Simulation summary

| crystal | symmetry | method | result |
|---|---|---|---|
| CaLaZnGe | F-43m | r²SCAN | lightness in the CIE L*a*b* color space 77; redness (a*) -4; b* -12; colour coordinate C* (CIELAB) 12 |
| SrIn2GeSi | #156 | r²SCAN | bare Drude plasma energy 1.66 eV; minimum unscreened plasma energy over polarizations 1.21 eV; lowest-energy plasmon 12.55 eV; solar absorptance αs (opaque) 52 %; light transmittance τv of a 10 nm layer 18 %; hyperbolic spectral bandwidth Δ(ħω) 0.00 eV |